DFT results

transition-state theory on optB88-vdW//r2SCAN+rVV10 run on bare W(110) slab, reaction HfCp2Me2 → Hf(C5H5)2Me* + Me* (HfCp2Me2 = bis(cyclopentadienyl)dimethylhafnium) at a full inhibitor layer of butylphosphonic acid (bound by BuPO3H2 → PC4H10O3* + ½ H2; 5.4 per nm²), 1.48 nm² periodic slab, gas held at 10 Pa (remark: not checked against measurements; a surface atom is drawn up, over an unknown barrier; from a constrained structure, not a true saddle; its electronic state is in doubt; the inhibitors move aside, over an unknown barrier; with estimated vibrations) finished: log10(k/s⁻¹) from the adsorbed state at 250 °C = -100.7
transition-state theory on optB88-vdW//r2SCAN+rVV10 run on a-Si3N4 surface bearing 4.3 NH2 groups and 4.3 NH groups per nm², reaction [C2H3O2]* + MoO2Br2 → Br* + [C2H3O2]MoO2Br at a full inhibitor layer of acetic acid (bound by AcOH + NH2* → C2H3O2* + NH3; 4.3 per nm²), 1.16 nm² periodic slab, gas held at 10 Pa (remark: not checked against measurements; from a constrained structure, not a true saddle; its edge-sharing tetrahedra may be unusually reactive; one patch of a glass that a learned potential made; the slab has a lower form; with estimated vibrations) finished: log10(k/s⁻¹) from the adsorbed state at 400 °C = -5.1
transition-state theory on rev-vdW-DF2//r2SCAN+rVV10 run on bare Ru(0001) slab, reaction SiH3(NiPr2) → SiH3* + NiPr2* (SiH3(NiPr2) = (diisopropylamino)silane) at a full inhibitor layer of butanethiol (bound by BuSH → C4H9S* + ½ H2; 5.7 per nm²), 1.57 nm² periodic slab, gas held at 10 Pa (remark: not checked against measurements; from a constrained structure, not a true saddle; the inhibitors move aside, over an unknown barrier; with estimated vibrations) finished: log10(k/s⁻¹) from the adsorbed state at 250 °C = -42.3
transition-state theory on rev-vdW-DF2//r2SCAN+rVV10 run on hydroxylated monoclinic ZrO2(-111) with 4.5 bridging OH nm⁻², reaction [C2H3O2]* + Ru(tmm)(CO)3 → [C2H3O2]Ru(tmm)(CO)2* + CO (Ru(tmm)(CO)3 = tricarbonyl(trimethylenemethane)ruthenium) at a full inhibitor layer of acetic acid (bound by AcOH + OH* → C2H3O2* + H2O; 4.5 per nm²), less one molecule per cell,, 1.33 nm² periodic slab, gas held at 10 Pa (remark: not checked against measurements; an unconfirmed saddle; with estimated vibrations) finished: log10(k/s⁻¹) from the adsorbed state at 250 °C = -6.2
transition-state theory on HSE06-D3(BJ)//r2SCAN+rVV10 run on SiOCH, modeled as methylated amorphous SiO2 with 2.8 Si-CH3 and 1.4 OH per nm², reaction O-H* + AlHMe2 → O-AlHMe* + CH4 (AlHMe2 = hydridodimethylaluminium), 1.45 nm² periodic slab, gas held at 10 Pa (remark: r2SCAN+rVV10 missed its lab check on sticking probabilities; one patch of a glass that a learned potential made; the slab may have a lower form; with estimated vibrations) finished: log10(k/s⁻¹) from the adsorbed state at 250 °C = 8.3
transition-state theory on rev-vdW-DF2//r2SCAN+rVV10 run on a-HfO2 with an OH site density of 6.7 sites/nm², reaction O-[C3H9Si]* + HfCp2Cl2 → O-Hf(C5H5)2Cl* + [C3H9Si]Cl (HfCp2Cl2 = dichlorobis(cyclopentadienyl)hafnium) at a full inhibitor layer of (dimethylamino)trimethylsilane (bound by SiMe3(NMe2) + H* → SiC3H9* + C2H7N; 2.5 per nm²), 1.19 nm² periodic slab, gas held at 10 Pa (remark: not checked against measurements; a higher saddle may lie on the way; an unconfirmed saddle; one patch of a glass that a learned potential made; with estimated vibrations) finished: log10(k/s⁻¹) from the adsorbed state at 250 °C = -19.6
transition-state theory on HSE06-D3(BJ)//r2SCAN+rVV10 run on a-Al2O3 with an OH site density of 7.2 sites/nm², reaction MoF6 → MoF5* + F* at a full inhibitor layer of butylphosphonic acid (bound by BuPO3H2 + OH* → PC4H10O3* + H2O; 5.4 per nm²), 1.11 nm² periodic slab, gas held at 10 Pa (remark: not checked against measurements; from a constrained structure, not a true saddle; one patch of a glass that a learned potential made; the reference layer relaxed to a lower form; the slab has a lower form; with estimated vibrations) finished: log10(k/s⁻¹) from the adsorbed state at 400 °C = -34.6
transition-state theory on optB88-vdW//r2SCAN+rVV10 run on bare Cu(111), reaction Ru(EtCp)2 → Ru(EtCp)* + EtCp* (Ru(EtCp)2 = bis(ethylcyclopentadienyl)ruthenium) at a full inhibitor layer of butylamine (bound by BuNH2 → C4H10N* + ½ H2; 6.1 per nm²), 1.48 nm² cell, gas at 10 Pa (remark: not checked against measurements; a surface atom is drawn up, over an unknown barrier; from a constrained structure, not a true saddle; its electronic state is in doubt; with estimated vibrations) finished: log10(k/s⁻¹) from the adsorbed state at 250 °C = -24.2
transition-state theory on optB88-vdW//r2SCAN+rVV10 run on bare TiN(100) slab, reaction [C2H5O]* + Mo(NtBu)2(NMe2)2 → NMe2* + [C2H5O]Mo(NtBu)2(NMe2) (Mo(NtBu)2(NMe2)2 = bis(tert-butylimido)bis(dimethylamido)molybdenum) at a full inhibitor layer of ethanol (bound by EtOH → C2H5O* + ½ H2; 6.7 per nm²), 1.78 nm² periodic slab, gas held at 10 Pa (remark: not checked against measurements; from a constrained structure, not a true saddle; with estimated vibrations) finished: log10(k/s⁻¹) from the adsorbed state at 250 °C = -38.8
transition-state theory on rev-vdW-DF2//r2SCAN+rVV10 run on bare Mo(110) slab, reaction [C4H4N]* + MoCl5 → Cl* + [C4H4N]MoCl4* at a full inhibitor layer of pyrrole (bound by pyrrole → C4H4N* + ½ H2; 4.6 per nm²), 1.54 nm² periodic slab, gas held at 10 Pa (remark: not checked against measurements; an unconfirmed saddle; each molecule is taken to wait as the bound ion; the adsorbed precursor is ionized, so this holds only at about one per cell; with estimated vibrations) finished: log10(k/s⁻¹) from the adsorbed state at 400 °C = 0.6